{"formula": "4H-SiC", "sg": "P63mc", "case": "interstitial Ir atom, in its lowest form at each charge", "xc": "HSE06", "remark": "not checked against measurements", "change in defect formation energy at -1.5% volumetric strain under hydrostatic deformation, charge state +1, Fermi level at the VBM [meV]": 458, "change in defect formation energy at +1.5% volumetric strain under hydrostatic deformation, charge state +1, Fermi level at the VBM [meV]": -442, "change in defect formation energy at -2% biaxial strain in the (001) plane for charge state +1, with the Fermi level at the VBM [meV]": 1151, "change in defect formation energy at +2% biaxial strain in the (001) plane for charge state +1, with the Fermi level at the VBM [meV]": -904, "change in defect formation energy at -1% strain under uniaxial stress along [100] for charge state +1, most favorable orientation, Fermi level at the VBM [meV]": 264, "change in defect formation energy at +1% strain under uniaxial stress along [100] for charge state +1, most favorable orientation, Fermi level at the VBM [meV]": -181}
{"formula": "ferroelectric orthorhombic HfO2", "case": "O monovacancy paired with a Mg-for-Hf substitution, in its lowest form at each charge", "xc": "HSE06", "remark": "the supercell may bias an open shell's anisotropy; not checked against measurements", "change in defect formation energy at -1.5% volumetric strain under hydrostatic deformation, charge state -1, Fermi level at the VBM [meV]": 2, "change in defect formation energy at +1.5% volumetric strain under hydrostatic deformation, charge state -1, Fermi level at the VBM [meV]": -15, "change in defect formation energy at -2% biaxial strain in the (001) plane for charge state -1, with the Fermi level at the VBM [meV]": -156, "change in defect formation energy at +2% biaxial strain in the (001) plane for charge state -1, with the Fermi level at the VBM [meV]": 6, "ΔE_f (q = -1, E_F = E_VBM) at -1% strain under uniaxial stress along [100] [meV]": -46, "ΔE_f (q = -1, E_F = E_VBM) at +1% strain under uniaxial stress along [100] [meV]": 33}
{"formula": "Al1 N1", "case": "N monovacancy paired with a Ga-for-Al substitution, in its lowest form at each charge", "xc": "HSE06", "remark": "not checked against measurements", "change in defect formation energy at -1.5% volumetric strain under hydrostatic deformation, charge state -1, Fermi level at the VBM [meV]": 41, "change in defect formation energy at +1.5% volumetric strain under hydrostatic deformation, charge state -1, Fermi level at the VBM [meV]": -52, "change in defect formation energy at -2% biaxial strain in the (001) plane for charge state -1, with the Fermi level at the VBM [meV]": -96, "change in defect formation energy at +2% biaxial strain in the (001) plane for charge state -1, with the Fermi level at the VBM [meV]": -196, "change in defect formation energy at -1% strain under uniaxial stress along [100] for charge state -1, most favorable orientation, Fermi level at the VBM [meV]": -26, "change in defect formation energy at +1% strain under uniaxial stress along [100] for charge state -1, most favorable orientation, Fermi level at the VBM [meV]": -44}